Simulation summary

When unstrained Sb2Se3 (orthorhombic, Pnma) is measured, the band gap is 1.2 eV (0 K, approximate). Within sX-LDA, antimonselite (antimony selenide) (under biaxial strain of -1% in the (010) plane) is found to have a theoretical band gap of 1.1 eV.
Within DD-RSH-CAM, ordered In$_{0.75}$Al$_{0.25}$Sb in I-42m, No. 121 is found to have a theoretical band gap of 0.6 eV.
HfMoCN in Pmn2$_1$, No. 31 was studied in LDA, where its theoretical band gap equals 0.0 eV.
Within HISS, Pb3Sn2S5 in R-3m is found to have a theoretical band gap of 0.4 eV.
Within WC, Pd$_2$Ag$_2$Al in I4/mmm, No. 139 (shear strain of +3% between the [100] and [001] directions) is found to have a theoretical band gap of 0.0 eV.
BaIn$_2$S$_2$Se$_2$ in Cccm, No. 66 was studied in HSE06, where its theoretical band gap equals 3.0 eV.
Sr$_2$MnO$_2$F$_2$ in I4/mmm, No. 139 (keeping the Sr$_2$CuO$_2$F$_2$ lattice) was studied in BLYP+SOC, where its theoretical band gap equals 0.0 eV.
Within HSE06, CsTlTeSe$_4$ in Cm, No. 8 is found to have a theoretical band gap of 1.5 eV.